Simulation summary

1. ScInS3 (Cmc21): HSEsol calculated band gap 2.75 eV
2. Cs2Pd3Se4 (Fmmm, #69): HSE06 hybrid DFT calculated band gap 1.88 eV
3. calcium pyroniobate (Ca2Nb2O7) (P-31m, #162): r2SCAN meta-GGA calculated band gap 5.07 eV [measured: Ca2Nb2O7 (phase not stated): band gap 4.3 eV (powder)]
4. Y3IrO (Cmcm, #63): r2SCAN meta-GGA calculated band gap 0.00 eV
5. ZrWO4 (I41/amd, #141): r²SCAN+U calculated band gap 2.74 eV
6. TiTaTc2 (Fm-3m, #225): r2SCAN meta-GGA calculated band gap 0.00 eV
7. CuCd2GaS4 (Cm, #8): r2SCAN meta-GGA calculated band gap 0.33 eV
8. Ga4GeSb2Te (I-42m): HSE06+D3 calculated band gap 0.96 eV